rVV10 gives LaGdH2I4 (No. 12) an average distance from the Gd site to its 3 nearest neighbors of 2.344 Å.